Hg23Mg7CuBS32 [Cm, #8] was studied in HSEsol, where its computed VBM–CBM gap equals 1.03 eV.
Within HSE06 hybrid DFT, Sr2Mg7As6 [P-31m] is found to have a computed VBM–CBM gap of 1.42 eV.
Within HSE06 hybrid DFT, Al3Ir4CsGe [P4/nmm, #129] is found to have a computed VBM–CBM gap of 0.00 eV.
Within r2SCAN+rVV10, Ga3Pd4Cs [P4/mmm, #123] is found to have a computed VBM–CBM gap of 0.00 eV.
LiAgAl2TiSi3O12 [P21] was studied in HSE06 hybrid DFT, where its computed VBM–CBM gap equals 5.36 eV.
Within DD-RSH-CAM with spin-orbit coupling, LiCuAl2S4 [I-4] is found to have a computed VBM–CBM gap of 4.60 eV.
TiNaS4 [C2/c, #15] was studied in r2SCAN meta-GGA, where its computed VBM–CBM gap equals 0.66 eV.
Within G0W0 with spin-orbit coupling, TeSe3 [P3_121, #152] is found to have a computed VBM–CBM gap of 1.27 eV.
Within HSE06 hybrid DFT, PtSrO3 [Pnma, #62] is found to have a computed VBM–CBM gap of 2.94 eV.
TiLi3NaTeSe3 [Pnma, #62] was studied in HSE06 hybrid DFT, where its computed VBM–CBM gap equals 2.72 eV.
YAgPd6O8 [Pm-3] was studied in HSE06 hybrid DFT, where its computed VBM–CBM gap equals 0.51 eV.
Sr6AlZr2Ge2TaO18 [I4/m, #87] was studied in HSE06 hybrid DFT, where its computed VBM–CBM gap equals 5.39 eV.
Within r2SCANh, BiAl8Zn8As7S8 [Cm, #8] is found to have a computed VBM–CBM gap of 1.95 eV.
Within r2SCAN meta-GGA, Mg2Hf2C [P-3m1] is found to have a computed VBM–CBM gap of 0.00 eV.
IrO3 [R-3c, #167] was studied in HSE06 hybrid DFT, where its computed VBM–CBM gap equals 0.00 eV.
ZnSbAsO6 [P4_2nm, #102] was studied in HSE06 hybrid DFT, where its computed VBM–CBM gap equals 2.56 eV.